Within SG4, tetragonal Pb3CdSe4 (I4/mmm, #139) (at a pressure of 2 GPa) is found to have a cell volume per atom of 25.9 Å^3/atom.
Lu3PBi2 (P-3m1) (on the lattice of Y3PBi2) was studied in PBEsol, where its density of states within about 0.2 eV of the Fermi energy equals 0.249 states/eV per atom.
Within PET-OMat-S (machine-learned potential), tetragonal CaRuFeP2 (I-4m2, #119) is found to have a formation energy from the elements of -0.85 eV/atom.
monoclinic Hf2SiGe3 (C2, #5) was studied in PBEsol, where its formation energy from the elements equals -0.55 eV/atom.
Within HSE06+D3, monoclinic C5H5FBrN (P2_1/m, #11) is found to have a min. N–1NN distance of 1.066 Å and a longest N bond length in the first coordination shell of 1.066 Å.
Within TM, trigonal HfPtSe2Te2 (P3m1, #156) (remark: doubtful: it includes the strain energy of another functional's geometry) is found to have a formation energy from the elements of -0.72 eV/atom.
D019 Fe3Ga (P63/mmc) (-3% biaxial strain in the (0001) plane, other dimensions held) was studied in r²SCAN (remark: doubtful: the average over energy may be far from the value at the Fermi level itself, and can even change the other way), where its density of states within about 0.2 eV of the Fermi energy equals 0.437 states/eV per atom.
orthorhombic Sr4SSe3 (Cmmm, #65) was studied in HSE06, where its formation energy from the elements equals -2.27 eV/atom.
Within SevenNet-0 (machine-learned potential), orthorhombic Ba2HfOS3 (Immm, #71) is found to have a cell volume per atom of 24.4 Å^3/atom.
monoclinic BeZnHg4S2Se4 (Cm, #8) was studied in PET-OMat-S (machine-learned potential) (remark: without LO-TO splitting), where its highest phonon wavenumber at q = 0 (without LO–TO splitting) equals 485 1/cm.
rhombohedral Re3HfS4Te4 (R3m, #160) was studied in PBEsol, where its cell volume per atom equals 22.2 Å^3/atom.
trigonal Ta4Mo2C3 (P3m1, #156) was studied in r2SCAN+rVV10, where its cell volume per atom equals 13.3 Å^3/atom.
cubic perovskite cesium magnesium fluoride (starting from the I4/mcm structure) was studied in r2SCAN+D3(BJ)-ATM, where its ΔE (vs. Pm-3m phase) equals 0.00 meV per atom.
triclinic C16H16N2Te4 (P-1, #2) was studied in HISS, where its calculated VBM–CBM gap equals 1.21 eV.
monoclinic Si5Ge6C (Pm, #6) was studied in GFN1-xTB (tight binding), where its cell volume per atom equals 21.3 Å^3/atom.
Within r²SCAN, trigonal RuTi2O6 (P312, #149) is found to have a cell volume per atom of 10.3 Å^3/atom.
Within PBEsol, rock-salt strontium oxide (Fm-3m, #225) is found to have a G_VRH of 59.48 GPa, a polycrystalline Young's modulus (Hill) of 147.3 GPa, an elastic modulus C11 of 185.6 GPa, an elastic modulus C44 of 53.95 GPa and a polycrystalline shear wave velocity of 3.420 km s⁻¹. Measurements on SrO (Fm-3m) find a shear modulus of 58.7 GPa (300 K, Hill average of single-crystal elastic constants), a Young's modulus of 142.3 GPa (300 K, Hill average of single-crystal elastic constants), a C11 of 160.1 GPa (cubic, single crystal, 300 K), a C44 of 59 GPa (cubic, single crystal, 300 K) and a transverse speed of sound of 3.423 km/s (rock salt, single crystal, 298 K, Hill average from single-crystal constants, ultrasonic pulse).
tetragonal Cd5OTe4 (I-4m2, #119) (at a pressure of 1.5 GPa) was studied in PBEsol, where its CBM effective mass equals 0.05 mₑ.
cubic LaSn (Pm-3m, #221) was studied in RPA@r2SCAN, where its formation energy from the elements equals -0.63 eV/atom.
rhombohedral Cd3HgTe4 (R3m, #160) was studied in PBEsol (remark: doubtful: the gap is so narrow that the bands may be crossed or inverted), where its calculated min. direct gap equals 0.119 eV. Experimentally, Cd0.75Hg0.25Te (alloy, F-43m) has an optical gap of 1.03 eV (film, electrodeposited, annealed at 300 C, optical absorption).
tetragonal MnPtZn2 (I4/mmm, #139) (at a pressure of 3 GPa) was studied in HISS, where its calculated VBM–CBM gap equals 0.00 eV.
K2SI3Br3 (Fmm2) was studied in PBE0, where its strong-absorption edge at α = 10 × 10⁴ cm⁻¹ equals 2.512 eV, its reflectance R at λ = 589 nm equals 24.27 %, its refractive index at a wavelength of 589 nm equals 2.942, its absorption index k at 589 nm equals 0.007, its refractive index at a wavelength of 193 nm equals 1.438 and its absorption index k at 193 nm equals 0.030.
tetragonal WFe2Ni (P4/mmm, #123) was studied in LDA, where its density of states within about 0.2 eV of the Fermi energy equals 1.008 states/eV per atom, its mean Fermi velocity ⟨vF⟩ equals 2.466 10⁵ m/s and its largest atomic spin magnetic moment equals 0.000 μB.
Within LDA, rhombohedral CaYSe2 (R-3m, #166) ((0001) plane strained biaxially by +4.5%) is found to have a cell volume per atom of 24.2 Å^3/atom.